{"formula": "monoclinic HfO2", "sg": "P21/c", "case": "Mo on Hf's site, charge -1, spin 3/2, about C1 symmetry, nucleus: O with 2 Hf at 2.02 to 2.10 Å and 1 Mo at 2.11 Å, 2.11 Å from the atom with the most spin", "xc": "HSE", "atomic p spin population ρp (PAW sphere) [electrons]": 0.014}
{"formula": "nitrided SiO2 on Si(001)", "case": "O atom (bonded to 2 Si at 1.63 Å with an angle of 162°; 0.9 Å into the Si from the interface) in a stack", "xc": "HSE", "remark": "one small model of the interface", "ground-state intrinsic atomic orbital charge q_IAO of O [e]": -0.91}
{"formula": "non-crystalline InGaZnO₄", "case": "O atom (bonded to 3 Ga; 2.60 Å from the defect) at interstitial H (charge -1; as H on metal; nearest metals Ga at 1.7 Å, Zn at 1.8 Å, Ga at 2.9 Å, Zn at 2.9 Å and Ga at 3.2 Å)", "xc": "HSE06 on r²SCAN geometries", "remark": "such values missed their lab check; a learned potential made the glass; usually not the lowest form at this charge", "C_Q(¹⁷O) [MHz]": 4.88}
{"formula": "Si₃H₈* → SiH₃SiH₂* + SiH₃* on Ni/Si-terminated NiSi(111)", "xc": "rev-vdW-DF2", "remark": "this method missed its lab check", "activation energy from the adsorbed reactant [eV]": 0.53, "energy of the activated complex relative to the reactant in the gas phase [eV]": -0.07}
{"formula": "Sb adatom on free-standing tetravacancy graphene (missing one C and its 3 nearest neighbours)", "case": "adsorption site, 68-atom periodic sheet", "xc": "r²SCAN+rVV10", "work function Φ from the vacuum level on the atom's side [eV]": 4.65}
{"formula": "dissociation of adsorbed SiH₃I into SiH₂I* and H* on Si-terminated NiSi₂(111)", "xc": "harmonic transition-state theory on r²SCAN+rVV10//rev-vdW-DF2", "remark": "the same calculation in rev-vdW-DF2 missed its lab check on barriers", "log₁₀ of the forward rate constant kf (s⁻¹) at 200 °C": 7.3, "log₁₀ of the forward rate constant kf (s⁻¹) at 300 °C": 8.1, "log₁₀ of the forward rate constant kf (s⁻¹) at 400 °C": 8.7, "lg(k_rev/s⁻¹) at 300 °C, site-normalised, unit coverages": -0.2, "log₁₀ of the surface reaction probability per collision from the gas phase at 300 °C": -4.4}
{"formula": "amorphous In-Ga-Zn oxide (In:Ga:Zn = 1:3:2)", "case": "O atom (neighbours Ga at 1.79 Å (which has 4 O), Zn at 1.88 Å (4 O), Zn at 1.97 Å (4 O); 2.54 Å from the defect) at interstitial H (charge 0; as H on metal; nearest metals Zn at 1.8 Å, Ga at 2.4 Å, Ga at 2.6 Å, Ga at 3.1 Å and Ga at 3.3 Å)", "xc": "r²SCAN", "remark": "a learned potential made the glass; this form is never the stable one in HSE06", "¹⁷O Fermi contact term [MHz]": -26.8, "smallest-magnitude principal value of the ¹⁷O hyperfine tensor [MHz]": -7.6, "¹⁷O hyperfine tensor eigenvalue of second-largest magnitude [MHz]": -7.9, "¹⁷O hyperfine coupling Azz (largest-magnitude principal value) [MHz]": -64.9}
{"formula": "N dangling bond (backed by two Si) near the interface of Si₃N₄ on Si(001)", "case": "1.6 Å into the amorphous Si3N4 from interface 2, total charge +1, reaction: N-H → bare N + H in a nearby bond", "xc": "HSE06 + transition-state theory with a kT/h prefactor", "remark": "one path at one site in one model; the atom ends bonded to another, not bare; a carrier stays in the bands, so the reacting atoms have another charge; not checked against measurements", "log10(k_reverse [s⁻¹]) at 125 °C, incl. ZPE": -0.8, "log10(k_reverse [s⁻¹]) at 400 °C, incl. ZPE": 5.0}
{"formula": "one Bi atom on free-standing monolayer 1T-SnS2 with one S vacancy in the upper face", "xc": "RPBE on r²SCAN+rVV10 geometries", "remark": "the same calculation in r2SCAN+rVV10 missed its lab check; may not be converged", "transition-state energy for penetration relative to the free atom [eV]": 0.67, "energy of the penetration transition state referenced to the adatom on the pristine sheet [eV]": 1.12}
{"formula": "a shorted capacitor of wurtzite Al0.67Sc0.33N (0001) between Al(111) electrodes", "case": "8 cation planes thick, ordered alloy with zigzag chains of the rarer cation, fcc Al strained to fit the film, abrupt single-domain model, with 1/3 H added for each outermost cation at its top interface, polarized toward the top interface, at the interface that the polarization points away from", "xc": "r²SCAN+rVV10", "remark": "not checked against measurements; an electrode reconstructed", "surface density of contacts between the film's N and the electrode's Al [per nm²]": 10.9, "shortest distance from a film nitrogen atom to an electrode aluminum atom [Å]": 1.92, "average N–Al contact length (N in the film, Al in the electrode) [Å]": 1.95, "surface density of contacts between the film's Sc and the electrode's Al [per nm²]": 14.5, "shortest distance from a film scandium atom to an electrode aluminum atom [Å]": 2.94, "average Sc–Al contact length (Sc in the film, Al in the electrode) [Å]": 3.24}
{"formula": "amorphous SiO2 with 4.1 OH per nm²", "case": "reaction O-H* + Mo(cht)(CO)3 → O-Mo(CO)3(cht·H)* (Mo(cht)(CO)3 = tricarbonyl(cycloheptatriene)molybdenum) at a full inhibitor layer of butylphosphonic acid (bound by BuPO3H2 + OH* → PC4H10O3* + H2O; 3.4 per nm²), less one molecule per cell,, 1.45 nm² cell, gas at 10 Pa", "xc": "transition-state theory on r²SCAN+rVV10", "remark": "not checked against measurements; one patch of a glass that a learned potential made; the slab has a lower form; with estimated vibrations", "log10 of the prefactor of the reaction from the adsorbed state in s⁻¹ at 250 °C": 12.6, "decadic logarithm of the rate coefficient in s⁻¹ for reaction out of the adsorbed state at 250 °C": 1.9}
{"formula": "gas-phase dissociative electron attachment e⁻ + InH2(NEtMe) → InH2 + NEtMe⁻", "xc": "CCSD(T)//ωB97X-D3(BJ)", "remark": "not checked against measurements", "thermodynamic energy threshold E_thr at 0 K [eV]": 2.17}
{"formula": "α-Al2O3", "sg": "R-3c", "case": "Mg on Al's site next to interstitial H, in its lowest form at each charge", "xc": "DD-r²SCAN", "remark": "the supercell may bias an open shell's anisotropy; not checked against measurements", "biaxial strain coefficient of the formation energy ((001) plane, tensile strain positive) in charge state +2, Fermi energy at the valence-band maximum [meV/%]": -100, "strain derivative of the defect formation energy for uniaxial stress along [100] (tensile strain positive), charge state +2, EF at the VBM, minimum over defect orientations [meV/%]": -46, "formation energy change per unit tensile strain under [100] uniaxial stress, highest value over orientations, q = +2, EF at the valence band maximum [meV/%]": -25}
{"formula": "wurtzite GaN", "sg": "P63mc", "case": "Ag on Ga's site, charge -2, no free-carrier scattering, 1e20 defects/cm³, averaged over directions", "xc": "HSE06 (partly with r²SCAN force constants) + T-matrix and Boltzmann transport", "remark": "the same calculation in r2SCAN missed its lab check on dopants that give free carriers; the defect's scattering is probably a little low", "κL at 200 K [W m-1 K-1]": 137, "κL at 400 K [W m-1 K-1]": 76.6, "κL at 600 K [W m-1 K-1]": 56.3}
{"formula": "fluorine interstitial in the subsurface region of C54-TiSi₂(111) (Si-terminated)", "case": "axes a < b < c, 1.5 F atoms/nm², most stable site up to 2.15 Å deep", "xc": "BEEF-vdW on rescaled rev-vdW-DF2 geometries", "remark": "the same calculation in rev-vdW-DF2 missed its lab check on pure metals; the clean surface is partly reconstructed", "fluorine incorporation energy for μ_F = E(HF) − ½ E(H₂) (gas-phase references, negative if exothermic) [eV]": 2.13, "energy relative to adsorbed F [eV]": 3.31}
{"formula": "loss of one N atom from adsorbed CH₃C(CH₃)(O)N to the Cu(111) surface, leaving CH₃C(CH₃)O* and N*", "xc": "RPBE//rev-vdW-DF2", "remark": "not checked against measurements", "ΔE_rxn (species adsorbed separately) [eV]": 0.27}
{"formula": "one niobium atom on an unsupported 1H-WS₂ monolayer with two neighbouring columns of sulfur removed", "xc": "RPBE on r²SCAN+rVV10 geometries", "remark": "the same calculation in r2SCAN+rVV10 missed its lab check", "binding energy at the global-minimum site with respect to the free atom, positive if bound [eV]": 5.12, "transition-state energy for penetration relative to the free atom [eV]": -2.29, "energy of the lowest-energy site referenced to the adatom on the pristine sheet [eV]": -3.52, "energy of the penetration transition state referenced to the adatom on the pristine sheet [eV]": -0.70}
{"formula": "normal O site near the interface of an amorphous HfO₂ film on amorphous In₃GaZn₂O₈", "case": "6.6 Å into the amorphous In3GaZn2O8 from interface 2, total charge +1, reaction: O-H → H on another O, sought towards the channel's middle", "xc": "r²SCAN", "remark": "one path at one site in one model; may include a change elsewhere in the stack; only H's modes are counted; not checked against measurements", "ΔE_ZPE‡ (forward, H) [eV]": -0.125, "ZPE(TS) − ZPE(initial state), D isotope [eV]": -0.089, "ZPE correction to the reverse activation energy (H) [eV]": -0.139, "change in reverse barrier height due to zero-point energy, D case [eV]": -0.098, "zero-point energy correction to the reaction energy, with hydrogen [eV]": 0.014, "zero-point energy correction to the reaction energy, with deuterium [eV]": 0.010}
{"formula": "ordered Hf₀.₅Zr₀.₅O₂", "sg": "No. 4", "case": "P_O defect, chemically ordered alloy, host site 2a with 2 Zr/1 Hf/1 O coordination, d_avg = 2.21 Å", "xc": "HSE", "shortest P–Zr bond length, q = -1 [Å]": 2.37, "P off-site displacement, q = -1 [Å]": 0.60}
{"formula": "LuSi", "sg": "No. 63", "xc": "RPBE", "remark": "not checked against measurements", "electron-phonon coupling strength λ": 0.267, "electron–phonon transport coupling parameter λtr for current along a": 0.287, "transport electron-phonon coupling constant λtr along b": 0.271, "λtr,c": 0.317, "logarithmic average phonon frequency ω_log [meV]": 18.8}
{"formula": "gaseous Te(OMe)2", "case": "name: dimethoxotellurium", "xc": "ωB97X-D3(BJ)", "zero-point energy [eV]": 2.290}
{"formula": "bare Co(0001) surface", "case": "O atom (bonded to 3 Co of the surface) of adsorbed atomic O, adsorbed at an areal density of 1.19/nm²", "xc": "r²SCAN ΔSCF on r²SCAN+rVV10 geometries", "O 1s XPS peak position on a Fermi-referenced binding-energy scale calibrated with one measured line [eV]": 529.20}
{"formula": "bare Rh(111) surface", "case": "reacted SiH3(NiPr2) (split into C6H14NSi (on Rh) and 3 × H (on Rh)), adsorbed at an areal density of 1.01/nm²", "xc": "r²SCAN on r²SCAN+rVV10 geometries", "remark": "other products may be lower", "post-adsorption work function φ [eV]": 4.15}
{"formula": "amorphous multicomponent oxide with In, Ga and Zn cations in a mole ratio of 5:1:3", "case": "O atom (bonded to 3 In and 1 Zn at 1.95 to 2.33 Å), defect-free quenched configuration #1", "xc": "HSE06 on r²SCAN geometries", "remark": "such values missed their lab check; a learned potential made the glass", "C_Q(¹⁷O) [MHz]": -2.78}